Simulation summary

Task: estimate the rev-vdW-DF2 result for the reaction SiBr* + H* → HBr* + Si* on Si-terminated ZrSi2(021) (axes c < a < b) (remark: this method missed its lab check; only an estimate, as no saddle converged).
Answer: activation barrier from the separately adsorbed reactants 1.73 eV

Task: estimate the r2SCAN with half a core hole result for an O atom (neighbours Ga at 1.77 Å (which has 4 O), Zn at 1.93 Å (4 O), Zn at 2.06 Å (4 O)) in amorphous GaZnO_x (Ga/Zn = 1/1) (defect-free, melt-quenched sample 2, broadened by 1 eV, energy scale aligned to the experimental peak of ZnO) (remark: such values missed their lab check; a learned potential made the glass).
Answer: onset of the O K-edge absorption (where the cross-section reaches 0.25 Mb) 531.79 eV, centroid of the O K-edge absorption (over 528 to 548 eV) 539.13 eV, peak energy of the O K-edge absorption (1st of 3 peaks) 536.7 eV, peak energy of the O K-edge absorption (2nd of 3 peaks) 539.1 eV and peak energy of the O K-edge absorption (3rd of 3 peaks) 544.3 eV

Task: estimate the r2SCAN on r2SCAN+rVV10 geometries result for the adsorbed product of the step O-H* + O-ZnEt* → (O)2Zn* + C2H6 (earlier: ZnEt2 binds at O-H and loses Et as C2H6) on hydroxylated β-Ga2O3(010), with 5.8 terminal OH and 5.8 bridging OH per nm² (coverage 0.73 per nm²) (remark: the product may have lower forms).
Answer: shift of the vacuum level by the adsorbate (relative to the adsorbate-free surface) -0.13 eV

Task: estimate the LDA on rescaled PBEsol geometries result for the step running along the [001] direction on the (110) facet of WSi2 (C11b structure, unreconstructed, one layer high, from the vicinal (320) surface with terraces 11.3 Å wide) (remark: such dipoles came out smaller than the few measured ones).
Answer: step dipole moment per period (positive if it lowers the work function) -0.387 D

Task: estimate the ωB97X-D3(BJ) result for gas-phase oxidative addition of SiH2Cl2 at Ir(C2H4)(acac) to form IrH(SiHCl2)(C2H4)(acac) (acac: acetylacetonate).
Answer: Hirshfeld charge on the Ir in the product 0.15 e

Task: estimate the r2SCAN-D4//ωB97X-D3(BJ) result for the gas-phase silylation WH2Cp2 + SiHCl3 → WH(SiCl3)Cp2 + H2 (remark: not checked against measurements).
Answer: activation enthalpy at 298 K (from separated reactants, singlet path) 149.4 kJ/mol

Q: What does r2SCAN give for H_i in a-In-Ga-Zn-O (In:Ga:Zn = 1:1:2) (mean over samples, EF = Ec, versus ½H2) (remark: a learned potential made the glass; the activation energy is too high, to judge by measurements)?
A: The lowest formation energy plus long-range migration barrier (charge +1) is 0.01 eV.

Q: What does LAK on r2SCAN geometries give for an In atom (bonded to 5 O; 3.46 Å from the defect) at interstitial H (charge +1; as a hydroxyl; nearest metals In at 2.6 Å, Ga at 2.7 Å, In at 2.7 Å, In at 2.8 Å and In at 2.8 Å) in amorphous In-Ga-Zn oxide (In:Ga:Zn = 3:1:1) (remark: such values missed their lab check, which had only other elements; a learned potential made the glass)?
A: The quadrupole coupling C_Q of ¹¹⁵In is -173 MHz.